DFT results

ωB97X-D3(BJ) gives the gas-phase protolysis Ir(acac)(CO)2 + CH3OH → Ir(CH3O)(CO)2 + Hacac (Hacac: acetylacetone (enol), acac: acetylacetonate) an entropy of the singlet transition state relative to the separated reactants at 298 K and 1 bar of -156.7 J/(mol K) and a ZPE correction to the singlet barrier height measured from the isolated reactants of 2.0 kJ mol⁻¹.

ωB97X-D3(BJ) predicts that the InCl₂ + SiH₃Cl abstraction channel of the gas-phase InCl₃ + SiH₃ reaction has an activation entropy at 298 K and 1 bar relative to the separated reactants on the doublet surface of -137.5 J/(mol K) and a change in zero-point energy on going from the free reactants to the doublet transition state of 8.9 kJ mol⁻¹.

ωB97X-D3(BJ) gives the gas-phase reaction NH3 + SiH(NH2)3 → H2 + Si(NH2)4 (second reactant: a molecular model of a hydride on nitride; surface modeled: silicon nitride) an entropy of the singlet transition state relative to the separated reactants at 298 K and 1 bar of -166.8 J/(mol K) and a ZPE correction to the singlet barrier height measured from the isolated reactants of -1.1 kJ mol⁻¹.

ωB97X-D3(BJ) gives the gas-phase reaction between RuO₄ and H₂O yielding the addition product RuO₃(OH)₂ an entropy of the singlet transition state relative to the separated reactants at 298 K and 1 bar of -133.9 J/(mol K) and a ZPE correction to the singlet barrier height measured from the isolated reactants of 0.6 kJ mol⁻¹.

ωB97X-D3(BJ) predicts that the gas-phase reaction HfCpCl3 + Si(NH2)4 → Hf(NHSi(NH2)3)Cl3 + CpH (second reactant: a molecular model of an amino group; surface modeled: silicon nitride) (remark: another of the model's groups binds in the highest saddle, which may lie too low) has an entropy of the singlet transition state relative to the separated reactants at 298 K and 1 bar of -199.8 J/(mol K) and a ZPE correction to the singlet barrier height measured from the isolated reactants of -8.1 kJ mol⁻¹.

ωB97X-D3(BJ) gives the gas-phase reaction MoOF4 + SiCl(OSiH3)3 → MoOClF3 + SiF(OSiH3)3 (second reactant: a molecular model of a chloride; surface modeled: silica) an entropy of the singlet transition state relative to the separated reactants at 298 K and 1 bar of -215.4 J/(mol K) and a ZPE correction to the singlet barrier height measured from the isolated reactants of 4.0 kJ mol⁻¹.

ωB97X-D3(BJ) predicts that the gas-phase oxidative addition W(CO)5 + H2O → WH(OH)(CO)5 has an entropy of the singlet transition state relative to the separated reactants at 298 K and 1 bar of -131.9 J/(mol K) and a ZPE correction to the singlet barrier height measured from the isolated reactants of -6.1 kJ mol⁻¹.

ωB97X-D3(BJ) gives the gas-phase reaction Mo(cyclo[CH2CHCHCHCHCHCH])(CO)2 + Si(OH)(NH2)3 → MoH(cyclo[CH2CHCHCHCHCHCH])(OSi(NH2)3)(CO)2 (second reactant: a molecular model of a silanol on nitride; surface modeled: silicon nitride) an entropy of the singlet transition state relative to the separated reactants at 298 K and 1 bar of -199.8 J/(mol K) and a ZPE correction to the singlet barrier height measured from the isolated reactants of -7.3 kJ mol⁻¹.

ωB97X-D3(BJ) predicts that the gas-phase silylation SiHCl3 + SiHCl3 → Si2Cl6 + H2 has an entropy of the singlet transition state relative to the separated reactants at 298 K and 1 bar of -164.2 J/(mol K) and a ZPE correction to the singlet barrier height measured from the isolated reactants of -5.5 kJ mol⁻¹.

ωB97X-D3(BJ) (ωB97X-V for some structures) predicts that the gas-phase silylation reaction WCl₅ + SiHCl₃ → W(SiCl₃)Cl₄ + HCl has an activation entropy at 298 K and 1 bar relative to the separated reactants on the doublet surface of -161.5 J/(mol K) and a change in zero-point energy on going from the free reactants to the doublet transition state of -7.0 kJ mol⁻¹.

ωB97X-D3(BJ) predicts that the bimolecular gas-phase exchange SiF₄ + SiH₂Cl₂ → SiClF₃ + SiH₂ClF has an entropy of the singlet transition state relative to the separated reactants at 298 K and 1 bar of -154.9 J/(mol K) and a ZPE correction to the singlet barrier height measured from the isolated reactants of 2.4 kJ mol⁻¹.

ωB97X-D3(BJ) predicts that the gas-phase protolysis Cu(acac)2 + HCl → Cu(acac)Cl + Hacac (Hacac: acetylacetone (enol), acac: acetylacetonate) has an activation entropy at 298 K and 1 bar relative to the separated reactants on the doublet surface of -133.4 J/(mol K) and a change in zero-point energy on going from the free reactants to the doublet transition state of 11.1 kJ mol⁻¹.

ωB97X-D3(BJ) predicts that the gas-phase protolysis MoO2Br2 + HN(CH3)2 → MoO2(N(CH3)2)Br + HBr has an entropy of the singlet transition state relative to the separated reactants at 298 K and 1 bar of -160.0 J/(mol K) and a ZPE correction to the singlet barrier height measured from the isolated reactants of -12.6 kJ mol⁻¹.

ωB97X-D3(BJ) gives the gas-phase reaction HfCp2Cl2 + Si(OH)2(OSiH3)2 → Hf(OSi(OH)(OSiH3)2)CpCl2 + CpH (second reactant: a molecular model of a geminal silanol; surface modeled: silica) an entropy of the singlet transition state relative to the separated reactants at 298 K and 1 bar of -224.2 J/(mol K) and a ZPE correction to the singlet barrier height measured from the isolated reactants of -9.4 kJ mol⁻¹.

ωB97X-D3(BJ) gives the gas-phase protolysis TiCl4 + (CH3)2NNH2 → Ti(CH3N(CH3)NH)Cl3 + HCl an entropy of the singlet transition state relative to the separated reactants at 298 K and 1 bar of -171.6 J/(mol K) and a ZPE correction to the singlet barrier height measured from the isolated reactants of -9.7 kJ mol⁻¹.

ωB97X-D3(BJ) predicts that the abstraction RuF₅(g) + H(g) → RuF₄(g) + HF(g) has an activation entropy at 298 K and 1 bar (from separated reactants, quintet path) of -102.2 J/(mol K) and a zero-point contribution to the activation enthalpy (from separated reactants, quintet path) of 9.0 kJ/mol.